Computed values

We ran r²SCAN with semicore states on an In atom (bonded to 6 O at 2.08 to 2.54 Å) in a-InGaZnO4 (low density, 4.75 g/cc) (defect-free, quenched sample 4) (remark: such values missed their lab check, which had only other elements; a learned potential made the glass) and found that its ¹¹⁵In quadrupole coupling C_Q (eQV_zz/h) is -164 MHz.